Formula, System, Method, Result
gaseous RuH2(PF3)3, name: dihydridotris(trifluorophosphine)ruthenium, ωB97X-D3(BJ), length of the shortest bond between central Ru and ligand H 1.549 Å; center-to-ligand d_max(Ru–H) 1.647 Å; length of the shortest bond between central Ru and ligand P 2.201 Å; center-to-ligand d_max(Ru–P) 2.211 Å; angle H-Ru-H 90 deg; minimum H-Ru-P angle 79 deg
gaseous RuH2(CO)4⁺, "doublet, rearranged, cation of: tetracarbonyldihydridoruthenium", ωB97X-D3(BJ), shortest Ru–H distance 1.891 Å; shortest Ru–C distance 1.996 Å
gaseous RuH2(CO)3, name: tricarbonyldihydridoruthenium, ωB97X-D3(BJ), length of the shortest bond between central Ru and ligand H 1.540 Å; center-to-ligand d_max(Ru–H) 1.645 Å; length of the shortest bond between central Ru and ligand C 1.934 Å; center-to-ligand d_max(Ru–C) 1.952 Å; C-Ru-C bond angle (min.) 97 deg; max. bond angle C-Ru-C 160 deg